O-covered Mo(110) (0.50 ML, threefold sites, 2×1), C atom (bonded to H and 2 N; C-N 1.34 Å) of intact adsorbed 1,2,4-triazole, surface concentration Γ = 0.89 nm⁻² | r²SCAN+rVV10 | C-H bond distance 1.08 angstrom | Δz above the uppermost heavy atom of the adsorbate-free surface 2.1 angstrom
a-SiO₂ (4.1 Si-CH₃/nm²), C atom (in a molecule with no bond to the surface; bonded to H and 2 C) of intact adsorbed hexafluoroacetylacetone (enol), surface concentration Γ = 0.69 nm⁻² | r²SCAN+rVV10 (remark: one small patch, and a learned potential made the glass; at best metastable, as a reacted form is lower) | C-H bond distance 1.08 angstrom | length of the shortest carbon–carbon bond 1.36 angstrom | upper end of the C–C bond-length range 1.43 angstrom | Δz above the uppermost heavy atom of the adsorbate-free surface -0.5 angstrom
Si(100)-2×1 surface saturated with H–Si–Si–OH dimers, all oriented the same way within a row, C atom (in C5H8O2; bonded to 3 H and C; one of 2 alike) of reacted acetylacetone (enol) (inserted into a surface Si-Si bond), surface concentration Γ = 0.85 nm⁻² | r²SCAN+rVV10 (remark: other products may be lower) | C-H bond distance 1.09 angstrom | internuclear distance of the carbon-carbon bond 1.53 angstrom | Δz above the uppermost heavy atom of the adsorbate-free surface 1.0 angstrom
gaseous butane, C atom (bonded to 2 H and 2 C; one of 2 alike), isolated molecule | r²SCAN+rVV10 | C-H bond distance 1.10 angstrom | internuclear distance of the carbon-carbon bond 1.52 angstrom
bare Cu(111), C atom (in CH3O; bonded to 3 H and O) of reacted Ge(OMe)4 (split into C3H9GeO3 (on Cu) and CH3O (on Cu)), coverage 1.14 per nm² | r²SCAN+rVV10 (remark: other products may be lower) | C-H bond distance 1.09 angstrom | C-O bond distance 1.42 angstrom | Δz above the uppermost heavy atom of the adsorbate-free surface 2.7 angstrom
1 ML H(fcc)/Ru(0001), C atom (bonded to 3 H and N; one of 2 alike) of intact adsorbed 1,3-dimethylimidazol-2-ylidene, surface concentration Γ = 0.99 nm⁻² | r²SCAN+rVV10 (remark: at best metastable, as a reacted form is lower) | C-H bond distance 1.09 angstrom | C-N bond distance 1.45 angstrom | Δz above the uppermost heavy atom of the adsorbate-free surface 3.3 angstrom
Al₂O₃ (amorphous, 7.2 surface OH per nm²), C atom (bonded to 2 H, C and Ru) of intact adsorbed RuCpEt(CO)2, surface concentration Γ = 0.90 nm⁻² | r²SCAN+rVV10 (remark: one small patch, and a learned potential made the glass; the surface is metastable, as it has a lower form) | C-H bond distance 1.09 angstrom | internuclear distance of the carbon-carbon bond 1.52 angstrom | C-Ru bond distance 2.17 angstrom | Δz above the uppermost heavy atom of the adsorbate-free surface 0.8 angstrom
bare Ir(111), C atom (in C14H17Ru; bonded to H, 2 C and Ru; one of 4 alike) of reacted Ru(EtCp)2 (split into C14H17Ru (on Ir) and H (on Ir)), coverage 0.98 per nm² | r²SCAN+rVV10 (remark: other products may be lower) | C-H bond distance 1.08 angstrom | internuclear distance of the carbon-carbon bond 1.43 angstrom | C-Ru bond distance 2.19 angstrom | Δz above the uppermost heavy atom of the adsorbate-free surface 4.1 angstrom